First-principles data

r2SCAN meta-GGA run on hexagonal YGaO3 (space group #185) finished: separation between the STH level and the top of the valence band = 2.46 eV, hole self-trapping energy = 1.041 eV
r2SCAN meta-GGA run on ordered V3Ge0.5Si0.5 (space group #200), (221) surface finished: E_surf = 2.58 J/m2
r²SCAN+U run on gadolinium iron borate (space group #152) finished: bulk elastic modulus = 161 GPa
r²SCAN+D4 run on Nb3WSe8 (space group #8), (100) surface finished: E_surf = 0.16 J/m2
r²SCAN+rVV10 run on BeSiSb2 (space group #122), (111) surface (remark: may be polar) finished: E_surf = 1.02 J/m2
r2SCAN meta-GGA run on Dy2PtSi3 (space group #69) finished: bulk elastic modulus = 120 GPa
r2SCAN meta-GGA run on Ba3SrNb2O9 (space group #164), (01-12) surface (remark: may be polar) finished: E_surf = 1.13 J/m2
HSE06 with spin-orbit coupling run on Bi3InTe6 (space group #160) finished: spin–orbit lowering of the HSE06 gap Eg = 0.49 eV
r2SCAN meta-GGA run on ordered Ta0.5Nb0.5C (space group #166) finished: surface energy of the most stable facet and termination in the C-rich limit = 1.56 J/m2, WF of the most easily formed facet in its most stable termination at the carbon-rich chemical potential limit = 3.61 eV
r2SCAN meta-GGA run on Rh5Sn3 (space group Pbam) finished: shear modulus = 62 GPa, E = 168 GPa
DD-r²SCANH with spin-orbit coupling run on RbLi2AsSe4 (space group #121) finished: calculated band gap = 2.48 eV
r²SCAN+rVV10 run on LiPrP (space group P4/nmm) finished: shear modulus = 51 GPa, E = 123 GPa
r²SCAN+rVV10 run on Zr4O (space group #148) finished: bulk elastic modulus = 130 GPa
r2SCAN meta-GGA run on cobalt distannide (space group #12), (010) surface finished: vacuum work function = 4.41 eV
r²SCAN+rVV10 run on RuGa3 (space group #136), (212) surface (remark: may be polar) finished: E_surf = 1.74 J/m2
r²SCANh run on double perovskite lanthanum magnesium titanate, neutral O vacancy (V_O) finished: change in total cell magnetization due to one vacancy = 0.00 μ_B